monoclinic PbSiGe [Cm, monoclinic] was studied in DFT (PBE), where its density of electronic states g(E) within roughly 0.2 eV on either side of the Fermi level equals 0.116 states/eV per atom.
Within DFT-LDA, CdGa2Bi2 [Cmmm] is found to have a density of electronic states g(E) within roughly 0.2 eV on either side of the Fermi level of 0.494 states/eV per atom.
hexagonal tantalum nitride TaN [P63/mmc, hexagonal] was studied in DFT (PBEsol), where its density of electronic states g(E) within roughly 0.2 eV on either side of the Fermi level equals 0.170 states/eV per atom and its average vF equals 4.383 10⁵ m/s.
Within PBE+D3(BJ), trigonal TaPtS2Se2 [P-3m1, trigonal] (under biaxial strain of +0.5% in the (0001) plane) is found to have a density of electronic states g(E) within roughly 0.2 eV on either side of the Fermi level of 0.344 states/eV per atom, an energy difference ΔE with respect to the unstrained lattice of 0.539 meV per atom and an average in-plane stress (σxx + σyy)/2 (tensile > 0) of 0.929 GPa.
tetragonal tantalum vanadium selenide TaVSe5 [I4mm, tetragonal] was studied in SCAN, where its density of electronic states g(E) within roughly 0.2 eV on either side of the Fermi level equals 0.630 states/eV per atom.
trigonal intermetallic PtNi3Cu2Al4 [P3m1, trigonal] (under biaxial strain of -0.5% in the (10-10) plane) was studied in PW91, where its density of electronic states g(E) within roughly 0.2 eV on either side of the Fermi level equals 0.520 states/eV per atom, its energy difference ΔE with respect to the unstrained lattice equals 0.469 meV per atom and its average in-plane stress (σxx + σyy)/2 (tensile > 0) equals -1.147 GPa.
fluorite-type NiSi2 was studied in DFT (PBE), where its density of electronic states g(E) within roughly 0.2 eV on either side of the Fermi level equals 0.304 states/eV per atom and its average vF equals 6.914 10⁵ m/s.
orthorhombic intermetallic TiNb3Ru4 [Cmmm, orthorhombic] (uniaxial strain ∥ [100]: -2%) was studied in DFT (PBEsol), where its density of electronic states g(E) within roughly 0.2 eV on either side of the Fermi level equals 1.039 states/eV per atom.